When an O atom (in HMgO; bonded to H and Mg; accepting an H bond from O) of the adsorbed product of the step O-Mg(C5H5)* + H2O → O-Mg(OH)* + CpH (earlier: MgCp2 binds at O-H and loses Cp as CpH) on α-cristobalite SiO2(101) with 4.9 single silanols per nm² (coverage 0.61 per nm²) is calculated with r2SCAN ΔSCF on r2SCAN+rVV10 geometries (remark: its lab check passed, but had no case like this; the product may have lower forms), the O 1s core ionization energy (relative to the vacuum level of the surface with no adsorbate, calibrated using one experimental peak) is 536.97 eV, the O 1s core-level shift with respect to the substrate line is -1.01 eV, the O 1s core-level shift excluding final-state screening, relative to the same line of the substrate is -1.55 eV and the core-hole screening contribution to the O 1s BE shift relative to the substrate signal is 0.54 eV.